{"formula": "B2 AgMg", "case": "+3% uniaxial deformation along [110]", "xc": "PBE+SOC", "electronic density of states near the Fermi level (within about 0.2 eV) [states/eV per atom]": 0.273, "average v_F [10⁵ m/s]": 12.59, "E_strained − E_unstrained [meV atom⁻¹]": 5.283, "uniaxial stress (tension positive) [GPa]": 2.950}
{"formula": "SnWSe4", "sg": "P3m1, trigonal", "xc": "rVV10", "electronic density of states near the Fermi level (within about 0.2 eV) [states/eV per atom]": 0.330}
{"formula": "γ-TiCu", "sg": "P4/nmm", "case": "at 3 GPa", "xc": "PBE", "electronic density of states near the Fermi level (within about 0.2 eV) [states/eV per atom]": 0.609, "average v_F [10⁵ m/s]": 3.876}
{"formula": "ScTi3N4", "sg": "Cmmm", "xc": "rSCAN", "electronic density of states near the Fermi level (within about 0.2 eV) [states/eV per atom]": 0.360}
{"formula": "Pd2SbHg", "sg": "Fm-3m, cubic", "xc": "LDA", "electronic density of states near the Fermi level (within about 0.2 eV) [states/eV per atom]": 0.349}
{"formula": "Pt2Ge", "sg": "P63/mmc", "xc": "WC+SOC", "electronic density of states near the Fermi level (within about 0.2 eV) [states/eV per atom]": 0.530}
{"formula": "W4Mo3", "sg": "Fmmm", "case": "+0.5% biaxial strain in the (001) plane", "xc": "LAK", "electronic density of states near the Fermi level (within about 0.2 eV) [states/eV per atom]": 0.436, "E_strained − E_unstrained [meV atom⁻¹]": 1.138, "mean in-plane stress (negative in compression) [GPa]": 2.447}
{"formula": "1T-PtSe2", "sg": "P-3m1", "case": "-3% biaxial strain in the (0001) plane, other dimensions held", "xc": "rev-vdW-DF2", "electronic density of states near the Fermi level (within about 0.2 eV) [states/eV per atom]": 0.234, "average v_F [10⁵ m/s]": 4.333, "E_strained − E_unstrained [meV atom⁻¹]": 28.75, "mean in-plane stress (negative in compression) [GPa]": -7.782}
{"formula": "NiAs-type CrTe", "xc": "WC", "electronic density of states near the Fermi level (within about 0.2 eV) [states/eV per atom]": 0.734, "average v_F [10⁵ m/s]": 3.635, "spin polarization near E_F [%]": 41.66, "largest local magnetic moment (spin contribution) [Bohr magnetons]": 3.156, "experimental value": "ordered moment = 2.45 μB (NiAs type, for Cr)"}
{"formula": "Ni3Si", "sg": "Pm-3m, cubic", "xc": "PBE", "remark": "doubtful", "electronic density of states near the Fermi level (within about 0.2 eV) [states/eV per atom]": 0.458}
{"formula": "Ge2Au2Te5", "sg": "P-3m1, trigonal", "case": "cell parameters taken from Ge2Ga2Te5", "xc": "r2SCAN", "remark": "doubtful", "electronic density of states near the Fermi level (within about 0.2 eV) [states/eV per atom]": 0.479}
{"formula": "AlTiO3", "sg": "R3c, rhombohedral", "case": "+1% uniaxial deformation along [1-100]", "xc": "PBEsol", "electronic density of states near the Fermi level (within about 0.2 eV) [states/eV per atom]": 0.503, "spin polarization near E_F [%]": 99.63, "largest local magnetic moment (spin contribution) [Bohr magnetons]": 0.679, "E_strained − E_unstrained [meV atom⁻¹]": 0.697, "uniaxial stress (tension positive) [GPa]": 2.393}
{"formula": "Ir3Cr", "sg": "Pm-3m, cubic", "xc": "r2SCAN", "electronic density of states near the Fermi level (within about 0.2 eV) [states/eV per atom]": 0.682, "average v_F [10⁵ m/s]": 5.820, "spin polarization near E_F [%]": 38.84, "largest local magnetic moment (spin contribution) [Bohr magnetons]": 2.504}
{"formula": "LaIn3", "sg": "Pm-3m, cubic", "xc": "PBE+D3(BJ)", "electronic density of states near the Fermi level (within about 0.2 eV) [states/eV per atom]": 0.543}
{"formula": "WSiC2", "sg": "P3m1", "case": "-0.5% uniaxial strain along [11-20]", "xc": "r2SCAN", "electronic density of states near the Fermi level (within about 0.2 eV) [states/eV per atom]": 0.333}
{"formula": "Ga3RuC4", "sg": "Immm", "xc": "r2SCAN", "electronic density of states near the Fermi level (within about 0.2 eV) [states/eV per atom]": 0.167}
{"formula": "Co", "sg": "Cmcm, orthorhombic", "xc": "PBE", "electronic density of states near the Fermi level (within about 0.2 eV) [states/eV per atom]": 1.060, "average v_F [10⁵ m/s]": 3.046, "spin polarization near E_F [%]": -63.11, "largest local magnetic moment (spin contribution) [Bohr magnetons]": 1.675, "experimental value": "Co (phase not stated): ordered moment = 1.71 μB (for Co, spin moment, 3d plus 4s, neutron diffraction)"}
{"formula": "HfVSSe3", "sg": "Pm, monoclinic", "xc": "LDA", "electronic density of states near the Fermi level (within about 0.2 eV) [states/eV per atom]": 0.523, "spin polarization near E_F [%]": 62.05, "largest local magnetic moment (spin contribution) [Bohr magnetons]": 0.970}
{"formula": "AuAlPBr", "sg": "R3m", "xc": "r2SCAN", "electronic density of states near the Fermi level (within about 0.2 eV) [states/eV per atom]": 0.231, "average v_F [10⁵ m/s]": 4.303}
{"formula": "NbTaN2", "sg": "C2/m, monoclinic", "case": "under biaxial strain of +1.5% in the (001) plane", "xc": "revPBE", "electronic density of states near the Fermi level (within about 0.2 eV) [states/eV per atom]": 0.186}
{"formula": "AuO2", "sg": "Cmcm, orthorhombic", "case": "under biaxial strain of -1.5% in the (001) plane", "xc": "LDA", "electronic density of states near the Fermi level (within about 0.2 eV) [states/eV per atom]": 0.774}
{"formula": "NbMoS3Se", "sg": "P3m1", "case": "at 6 GPa", "xc": "r2SCAN", "electronic density of states near the Fermi level (within about 0.2 eV) [states/eV per atom]": 0.415}
{"formula": "α-WSi2", "xc": "LDA (VWN)", "electronic density of states near the Fermi level (within about 0.2 eV) [states/eV per atom]": 0.086}
{"formula": "TaZrCSi", "sg": "R3m, rhombohedral", "xc": "PBE", "electronic density of states near the Fermi level (within about 0.2 eV) [states/eV per atom]": 0.637, "average v_F [10⁵ m/s]": 4.029}
{"formula": "In2PSb", "sg": "R3m", "case": "at 8 GPa", "xc": "PBEsol", "remark": "doubtful", "electronic density of states near the Fermi level (within about 0.2 eV) [states/eV per atom]": 0.042}
{"formula": "AlCr3N", "sg": "Pm-3m, cubic", "xc": "PBEsol", "electronic density of states near the Fermi level (within about 0.2 eV) [states/eV per atom]": 1.074, "Hill-averaged shear modulus G_H [GPa]": 117.7, "Hill Young's modulus E_H [GPa]": 306.4, "C11 [GPa]": 498.2, "C12 [GPa]": 136.9, "C44 [GPa]": 87.73}
{"formula": "MoZrSiN", "sg": "R3m, rhombohedral", "xc": "LDA", "electronic density of states near the Fermi level (within about 0.2 eV) [states/eV per atom]": 0.717, "average v_F [10⁵ m/s]": 3.179}
{"formula": "ZrN", "sg": "P63/mmc", "xc": "LAK", "electronic density of states near the Fermi level (within about 0.2 eV) [states/eV per atom]": 0.272, "average v_F [10⁵ m/s]": 4.517}
{"formula": "AlCuIrCo", "sg": "I-4m2, tetragonal", "xc": "WC", "electronic density of states near the Fermi level (within about 0.2 eV) [states/eV per atom]": 0.972, "average v_F [10⁵ m/s]": 2.541, "spin polarization near E_F [%]": -38.66, "largest local magnetic moment (spin contribution) [Bohr magnetons]": 1.293}
{"formula": "rock-salt NdO", "xc": "PBEsol", "remark": "doubtful", "electronic density of states near the Fermi level (within about 0.2 eV) [states/eV per atom]": 2.951, "spin polarization near E_F [%]": 90.84}
{"formula": "TiPb2AsO6", "sg": "Fm-3m, cubic", "case": "at 4 GPa", "xc": "PBEsol", "electronic density of states near the Fermi level (within about 0.2 eV) [states/eV per atom]": 0.166}
{"formula": "ZrVSi2", "sg": "Pmn21", "case": "+3.6% shear strain between [001] and [010]", "xc": "PBEsol", "electronic density of states near the Fermi level (within about 0.2 eV) [states/eV per atom]": 0.666, "E_strained − E_unstrained [meV atom⁻¹]": 6.194, "shearing stress [GPa]": 3.667}